According to r2SCAN+rVV10 shifted to the HSE06 gap, RbDyCdBr6 (P-31c) has a refractive index in the long-wavelength limit of 1.79, an electronic dielectric constant of 3.19, a n(589 nm) of 1.83, a birefringence in the long-wavelength limit of 0.018, a birefringence at a wavelength of 589 nm of 0.023 and an Abbe's number of 28.

At the r2SCAN shifted to the HSE06 gap level, Rb3Sr2SbO6 (C2/m) shows a refractive index in the long-wavelength limit of 1.78, an electronic dielectric constant of 3.16, a n(589 nm) of 1.81, a birefringence in the long-wavelength limit of 0.021, a birefringence at a wavelength of 589 nm of 0.022 and an Abbe's number of 36.

According to r2SCAN+U shifted to the HSE06 gap, CaLaCrSnO6 (Pc) has a refractive index in the long-wavelength limit of 2.02, an electronic dielectric constant of 4.09, a n(589 nm) of 2.06, a birefringence in the long-wavelength limit of 0.015, a birefringence at a wavelength of 589 nm of 0.015 and an Abbe's number of 37.

At the r2SCAN shifted to the HSE06 gap level, Ra3Hf2O7 (I4/mmm) shows a refractive index in the long-wavelength limit of 2.00, an electronic dielectric constant of 4.00, a n(589 nm) of 2.03, a birefringence in the long-wavelength limit of 0.018, a birefringence at a wavelength of 589 nm of 0.019 and an Abbe's number of 42.

At the r2SCAN+rVV10 shifted to the HSE06 gap level, Tm(OH)2Cl (P21/m) shows a refractive index in the long-wavelength limit of 1.80, an electronic dielectric constant of 3.25, a n(589 nm) of 1.82, a birefringence in the long-wavelength limit of 0.070, a birefringence at a wavelength of 589 nm of 0.073 and an Abbe's number of 56.

At the r2SCAN+rVV10 shifted to the HSE06 gap level, K2LaYS4 (P2/m) shows a refractive index in the long-wavelength limit of 2.14, an electronic dielectric constant of 4.59, a n(589 nm) of 2.24, a birefringence in the long-wavelength limit of 0.109, a birefringence at a wavelength of 589 nm of 0.136 and an Abbe's number of 15.

According to r2SCAN shifted to the HSE06 gap, La3WO6(BO3) (P63) has a refractive index in the long-wavelength limit of 2.02, an electronic dielectric constant of 4.09, a n(589 nm) of 2.06, a birefringence in the long-wavelength limit of 0.039, a birefringence at a wavelength of 589 nm of 0.045 and an Abbe's number of 34.

According to r2SCAN shifted to the HSE06 gap, Rb2Zn2Si8O19 (C2) has a refractive index in the long-wavelength limit of 1.56, an electronic dielectric constant of 2.42, a n(589 nm) of 1.57, a birefringence in the long-wavelength limit of 0.009, a birefringence at a wavelength of 589 nm of 0.009 and an Abbe's number of 77.

According to r2SCAN shifted to the HSE06 gap, LiMgP (Pnma) has a refractive index in the long-wavelength limit of 2.51, an electronic dielectric constant of 6.30, a n(589 nm) of 2.70, a birefringence in the long-wavelength limit of 0.020, a birefringence at a wavelength of 589 nm of 0.025 and a direct absorption onset at α = 1 μm⁻¹ of 3.44 eV.

At the r2SCAN shifted to the HSE06 gap level, RbTaB2O6 (Pmn21) shows a refractive index in the long-wavelength limit of 1.73, an electronic dielectric constant of 2.99, a n(589 nm) of 1.75, a birefringence in the long-wavelength limit of 0.032, a birefringence at a wavelength of 589 nm of 0.039 and an Abbe's number of 39.

According to r2SCAN shifted to the HSE06 gap, Sr2ScAsO6 (Fm-3m) has a refractive index in the long-wavelength limit of 1.93, an electronic dielectric constant of 3.71, a n(589 nm) of 1.95, an Abbe's number of 48, a direct absorption onset at α = 1 μm⁻¹ of 6.30 eV and a calculated absorption onset relative to the band gap of 1.06 eV.

At the r2SCAN+rVV10 shifted to the HSE06 gap level, Rb2InP (Amm2) shows a refractive index in the long-wavelength limit of 2.88, an electronic dielectric constant of 8.27, a n(589 nm) of 2.63, a birefringence in the long-wavelength limit of 0.592, a birefringence at a wavelength of 589 nm of 0.853 and a direct absorption onset at α = 1 μm⁻¹ of 0.74 eV.

At the r2SCAN+rVV10 shifted to the HSE06 gap level, ordered KBr0.75Cl0.25 (Cmmm) shows a refractive index in the long-wavelength limit of 1.60, an electronic dielectric constant of 2.55, a n(589 nm) of 1.62, a birefringence in the long-wavelength limit of 0.001, a birefringence at a wavelength of 589 nm of 0.001 and an Abbe's number of 41.

At the r2SCAN shifted to the HSE06 gap with spin–orbit coupling level, LiPaPN (P4/nmm) shows a refractive index in the long-wavelength limit of 3.86, an electronic dielectric constant of 14.9, a n(589 nm) of 4.39, a birefringence in the long-wavelength limit of 0.490, a birefringence at a wavelength of 589 nm of 0.119 and a direct absorption onset at α = 1 μm⁻¹ of 0.67 eV.

At the r2SCAN+rVV10 shifted to the HSE06 gap level, Ba3Te2S (Immm) shows a refractive index in the long-wavelength limit of 2.27, an electronic dielectric constant of 5.17, a n(589 nm) of 2.46, a birefringence in the long-wavelength limit of 0.011, a birefringence at a wavelength of 589 nm of 0.015 and a direct absorption onset at α = 1 μm⁻¹ of 2.68 eV.

According to r2SCAN+rVV10 shifted to the HSE06 gap, C16H16FN3O4 (P-1) has a refractive index in the long-wavelength limit of 1.81, an electronic dielectric constant of 3.27, a n(589 nm) of 1.88, a birefringence in the long-wavelength limit of 0.397, a birefringence at a wavelength of 589 nm of 0.481 and an Abbe's number of 15.

According to r2SCAN+rVV10 shifted to the HSE06 gap, Na2Pb3S4 (C2/m) has a refractive index in the long-wavelength limit of 2.71, an electronic dielectric constant of 7.36, a n(589 nm) of 3.14, a birefringence in the long-wavelength limit of 0.257, a birefringence at a wavelength of 589 nm of 0.351 and a direct absorption onset at α = 1 μm⁻¹ of 2.18 eV.

At the r2SCAN+rVV10 shifted to the HSE06 gap level, PtSnS4 (C2/m) shows a refractive index in the long-wavelength limit of 3.05, an electronic dielectric constant of 9.31, a n(589 nm) of 3.57, a birefringence in the long-wavelength limit of 0.322, a birefringence at a wavelength of 589 nm of 0.494 and a direct absorption onset at α = 1 μm⁻¹ of 2.38 eV.

At the r2SCAN shifted to the HSE06 gap level, CsFeAlH6 (P312) shows a refractive index in the long-wavelength limit of 1.93, an electronic dielectric constant of 3.72, a n(589 nm) of 1.99, a birefringence in the long-wavelength limit of 0.084, a birefringence at a wavelength of 589 nm of 0.103 and an Abbe's number of 18.

According to r2SCAN+rVV10 shifted to the HSE06 gap, C14H8MnN8 (C2/c) has a refractive index in the long-wavelength limit of 1.77, an electronic dielectric constant of 3.13, a n(589 nm) of 1.81, a birefringence in the long-wavelength limit of 0.253, a birefringence at a wavelength of 589 nm of 0.284 and an Abbe's number of 26.

According to r2SCAN+rVV10 shifted to the HSE06 gap, C12H12B2F4N4O (P21) has a refractive index in the long-wavelength limit of 1.82, an electronic dielectric constant of 3.31, a n(589 nm) of 1.97, a birefringence in the long-wavelength limit of 0.407, a birefringence at a wavelength of 589 nm of 0.638 and a direct absorption onset at α = 1 μm⁻¹ of 3.07 eV.

According to r2SCAN+rVV10 shifted to the HSE06 gap, Sr(NH3)2Cl2 (C2/m) has a refractive index in the long-wavelength limit of 1.53, an electronic dielectric constant of 2.34, a n(589 nm) of 1.55, a birefringence in the long-wavelength limit of 0.046, a birefringence at a wavelength of 589 nm of 0.048 and an Abbe's number of 52.

According to r2SCAN+rVV10 shifted to the HSE06 gap, C14H14BrNO (P-1) has a refractive index in the long-wavelength limit of 1.96, an electronic dielectric constant of 3.82, a n(589 nm) of 2.11, a birefringence in the long-wavelength limit of 0.719, a birefringence at a wavelength of 589 nm of 0.935 and an Abbe's number of 6.1.

According to r2SCAN+U shifted to the HSE06 gap, MgFe2(PO4)2 (C2/c) has a refractive index in the long-wavelength limit of 1.71, an electronic dielectric constant of 2.92, a n(589 nm) of 1.73, a birefringence in the long-wavelength limit of 0.030, a birefringence at a wavelength of 589 nm of 0.033 and an Abbe's number of 50.

According to r2SCAN+rVV10 shifted to the HSE06 gap, C8H12BrNO3 (P1) has a refractive index in the long-wavelength limit of 1.66, an electronic dielectric constant of 2.76, a n(589 nm) of 1.69, a birefringence in the long-wavelength limit of 0.161, a birefringence at a wavelength of 589 nm of 0.189 and an Abbe's number of 36.

At the r2SCAN+U+rVV10 shifted to the HSE06 gap level, Ni5CoBr12 (C2/m) shows a refractive index in the long-wavelength limit of 2.07, an electronic dielectric constant of 4.30, a n(589 nm) of 2.15, a birefringence in the long-wavelength limit of 0.073, a birefringence at a wavelength of 589 nm of 0.084 and an Abbe's number of 19.

According to r2SCAN+U shifted to the HSE06 gap, MnScO3 (P21/c) has a refractive index in the long-wavelength limit of 2.25, an electronic dielectric constant of 5.05, a n(589 nm) of 2.40, a birefringence in the long-wavelength limit of 0.194, a birefringence at a wavelength of 589 nm of 0.261 and a direct absorption onset at α = 1 μm⁻¹ of 2.50 eV.

At the r2SCAN shifted to the HSE06 gap level, KSrCoH6 (F-43m) shows a refractive index in the long-wavelength limit of 1.77, an electronic dielectric constant of 3.15, a n(589 nm) of 1.81, an Abbe's number of 35, a direct absorption onset at α = 1 μm⁻¹ of 5.83 eV and a calculated absorption onset relative to the band gap of 1.46 eV.

According to r2SCAN shifted to the HSE06 gap, ordered Cs0.5K0.5ClF (I4mm) has a refractive index in the long-wavelength limit of 1.64, an electronic dielectric constant of 2.70, a n(589 nm) of 1.68, a birefringence in the long-wavelength limit of 0.462, a birefringence at a wavelength of 589 nm of 0.531 and a direct absorption onset at α = 1 μm⁻¹ of 4.65 eV.

According to r2SCAN shifted to the HSE06 gap, CeTi2O6 (C2/c) has a refractive index in the long-wavelength limit of 2.38, an electronic dielectric constant of 5.67, a n(589 nm) of 2.52, a birefringence in the long-wavelength limit of 0.168, a birefringence at a wavelength of 589 nm of 0.187 and an Abbe's number of 11.

At the r2SCAN+rVV10 shifted to the HSE06 gap level, RbLiBeBr4 (P21/m) shows a refractive index in the long-wavelength limit of 1.76, an electronic dielectric constant of 3.10, a n(589 nm) of 1.79, a birefringence in the long-wavelength limit of 0.008, a birefringence at a wavelength of 589 nm of 0.008 and an Abbe's number of 40.

At the r2SCAN+rVV10 shifted to the HSE06 gap level, Cs2CuCdCl6 (I4/mmm) shows a refractive index in the long-wavelength limit of 1.89, an electronic dielectric constant of 3.59, a n(589 nm) of 2.02, a birefringence in the long-wavelength limit of 0.127, a birefringence at a wavelength of 589 nm of 0.215 and a direct absorption onset at α = 1 μm⁻¹ of 2.53 eV.